Calculated properties

amorphous In-Ga-Zn oxide (In:Ga:Zn = 1:3:6), Zn atom (bonded to 4 O; 3.48 Å from the defect) at interstitial H (charge -1; as a hydroxyl; nearest metals Zn at 2.4 Å, Ga at 2.4 Å, Ga at 2.6 Å, Ga at 2.8 Å and Zn at 3.1 Å)
functional: LAK on r2SCAN geometries
remark: such values missed their lab check; a learned potential made the glass; metals trap two of the electrons, and in HSE06 such forms are almost never as stable as charge +1
nuclear quadrupole coupling constant C_Q of ⁶⁷Zn: -19.6 MHz